Calculated properties

When the reaction O-H* + ZnEt2 → O-ZnEt* + C2H6 (ZnEt2 = diethylzinc) at a full inhibitor layer of (dimethylamino)trimethylsilane (bound by SiMe3(NMe2) + H* → SiC3H9* + C2H7N; 2.5 per nm²) on amorphous HfO2 with 6.7 OH per nm² (1.19 nm² cell) is calculated with r2SCAN+rVV10 (remark: one patch of a glass that a learned potential made), the length of the reacting H–C bond in the transition-state structure is 1.51 Å, the length of the reacting Zn–O bond in the transition-state structure is 2.75 Å, the length of the reacting O–H bond in the transition-state structure is 1.14 Å and the length of the reacting Zn–C bond in the transition-state structure is 2.14 Å.

When the reaction N-H* + Hf(MeCp)2Me(OMe) → N-Hf(MeCp)2Me* + MeOH (Hf(MeCp)2Me(OMe) = methoxo(methyl)bis(methylcyclopentadienyl)hafnium) on (101)-oriented α-cristobalite SiO2 capped with 4.9 NH2 per nm² of surface (1.63 nm² of surface per supercell) is calculated with rev-vdW-DF2//r2SCAN+rVV10 (remark: not checked against measurements; the gaseous product is hardly bound there; the slab has a lower form; the surface is metastable, as it has a lower form), the reaction energy to the adsorbed products, relative to the separated reactants is 0.42 eV.

When the reaction C7H18NSi* + H2 → SiMe3(NEt2) + H* at a full inhibitor layer of (diethylamino)trimethylsilane (bound by SiMe3(NEt2) → SiC7H18N* + ½ H2; 1.9 per nm²) on bare Ru(0001) (1.57 nm² cell) is calculated with RPBE//r2SCAN+rVV10 (remark: r2SCAN+rVV10 missed its lab check on layers' densities and losses; includes a rearrangement of the surface; the adsorbed molecule has a nearly broken bond; the saddle covers only part of the step), the activation barrier from the adsorbed state is 0.03 eV.

When the reaction Si2Cl6 → SiCl3* + SiCl3* at a full inhibitor layer of aniline (bound by aniline → C6H6N* + ½ H2; 4.5 per nm²) on pristine TiN(100) (1.78 nm² of surface per supercell) is calculated with optB88-vdW//r2SCAN+rVV10 (remark: not checked against measurements; a higher saddle may lie on the way; other bonds change too; the inhibitors move aside, over an unknown barrier), the TS energy relative to separated reactants is 2.32 eV and the TS energy on the inhibited surface relative to that on the uninhibited surface, each at its best site is 4.88 eV.